DFT results

r2SCAN gives TiNbRu4Al2 in R-3m (biaxially strained by +1% in the (0001) plane, cell otherwise fixed) a calculated VBM–CBM gap of 0.00 eV.
HSE06 gives LiAgMn2O4 in P2/m (moments aligned ferromagnetically) a calculated VBM–CBM gap of 1.92 eV.
HSE06@PBE predicts that Ge3SiO8 in Cmmm has a calculated VBM–CBM gap of 4.16 eV.
PBE predicts that TiTa3Mo4 in Cmm2 has a calculated VBM–CBM gap of 0.00 eV.
HSE06@PBE predicts that AlBNP in P-6m2 (+2% [11-20] uniaxial strain, lateral dimensions fixed) has a calculated VBM–CBM gap of 0.47 eV.
PBEsol predicts that Cd3Ga2O6 in R3m (uniaxial [11-20] strain of -3%) has a calculated VBM–CBM gap of 0.00 eV.
GW (G₀W₀@PBE) gives ScAlP2 in P3m1 (external pressure of 4 GPa) a calculated VBM–CBM gap of 2.50 eV.
PW91 gives cubic LaAlO3 (uniaxial [111] strain of +0.8%) a calculated VBM–CBM gap of 3.49 eV. In the lab, unstrained LaAlO3 (amorphous) shows a band gap of 5.6 eV.
PBEsol predicts that Al4PAs3 in P-43m (-1% uniaxial strain along [001]) has a calculated VBM–CBM gap of 1.15 eV.
r2SCAN gives PtHgIn in P3m1 ((0001) in-plane biaxial strain of -2.4%) a calculated VBM–CBM gap of 0.00 eV.
r2SCAN+rVV10 predicts that NaLaTi2O6 in P4/mmm has a calculated VBM–CBM gap of 2.38 eV.
mBJ predicts that Na2CdSe2 in Ibam (in the unit cell of Na2ZnSe2) has a calculated VBM–CBM gap of 3.03 eV.
PBE+D3(BJ) gives Zn5Ge in R32 a calculated VBM–CBM gap of 0.00 eV.
rSCAN predicts that Ti2SiGe in P-6m2 ((11-20) in-plane biaxial strain of +2%) has a calculated VBM–CBM gap of 0.00 eV.
PBE+D4 gives InGaAl2Sb4 in Pm a calculated VBM–CBM gap of 0.23 eV.
r2SCAN predicts that Cs5NaSe3 in P-62m has a calculated VBM–CBM gap of 1.55 eV.
PBE gives Ta2NbWAl12 in Pmmm a calculated VBM–CBM gap of 0.00 eV.
WC predicts that MgCu2-type SrAl2 in Fd-3m has a calculated VBM–CBM gap of 0.00 eV.
LDA predicts that CuInF4 in R-3m has a calculated VBM–CBM gap of 0.00 eV.
PBEsol gives thiogallate-type CdAl2S4 ((110) in-plane biaxial strain of +1%) a calculated VBM–CBM gap of 2.75 eV. Experiment gives unstrained CdAl2S4 (tetragonal, I-4) a band gap of 4.2 eV (approximate).
HSE06@PBE gives W3MoSe8 in Cmcm a calculated VBM–CBM gap of 1.28 eV.
HSE06 predicts that cubic CsPbCl3 in Pm-3m has a calculated VBM–CBM gap of 2.77 eV.
r2SCAN predicts that Ta3Ga in Pm-3n has a calculated VBM–CBM gap of 0.00 eV.
HSE06 gives SnZrSi2O8 in I-4m2 a calculated VBM–CBM gap of 4.67 eV.